[SG4] TiNi6As (P4/mmm), on the lattice of TiNi6Sb: electronic density of states near the Fermi level (within about 0.2 eV) = 0.598 states/eV per atom
[r2SCAN] RbCuWO4 (I-4), +1.5% biaxial strain in the (001) plane: E_strained − E_unstrained = 1.068 meV atom⁻¹, average of the two in-plane principal stresses (tension taken as positive) = 0.775 GPa
[HSE06] tetragonal K2CdSiTe4 (No. 121), +3% biaxial strain parallel to (110): calculated direct band gap = 1.982 eV, E_strained − E_unstrained = 7.598 meV atom⁻¹, average of the two in-plane principal stresses (tension taken as positive) = 1.146 GPa
[PET-MAD-S 1.6 (machine-learned potential)] Ti5Pt (Cmmm): modulus of rigidity (Hill average) = 37.97 GPa, Hill-averaged Young's modulus = 103.2 GPa, Hill-averaged Poisson ratio = 0.359, polycrystalline longitudinal sound velocity = 4.878 km/s, isotropic aggregate V_S = 2.288 km/s, Debye temperature derived from elastic moduli = 300.7 K
[PET-MAD-S 1.6 (machine-learned potential)] hexagonal Hf3Pd2Al3 (No. 189): volume per atom = 18.2 Å³ per atom
[LDA] trigonal Hf2VS2Se4 (No. 164), ε_[0001] = -0.8%, uniaxial: electronic density of states near the Fermi level (within about 0.2 eV) = 0.272 states/eV per atom, degree of spin polarisation around E_F = 64.26 %, largest local magnetic moment (spin contribution) = 1.132 Bohr magnetons
[rev-vdW-DF2] monoclinic MoNb2Si3Ge3 (No. 5): calculated band gap E_g = 0.00 eV
[vdW-DF2] MnB4 (Pnnm): electronic density of states near the Fermi level (within about 0.2 eV) = 0.174 states/eV per atom, degree of spin polarisation around E_F = -24.74 %, largest local magnetic moment (spin contribution) = 0.540 Bohr magnetons
[LDA] MgGaB4 (P6/mmm): electronic density of states near the Fermi level (within about 0.2 eV) = 0.156 states/eV per atom
[r2SCAN-L] tetragonal Ta7Ru (No. 139): electronic density of states near the Fermi level (within about 0.2 eV) = 0.886 states/eV per atom
[HSE12] monoclinic Sc4Mn2Fe2Si3Ge (No. 6), +3% biaxial strain parallel to (010): calculated band gap E_g = 0.00 eV
[GLLB-SC] orthorhombic SrS3 (strontium trisulfide) (No. 41), -1.2% biaxial strain parallel to (001): harmonic mean of the directional hole effective masses = 0.890 m_0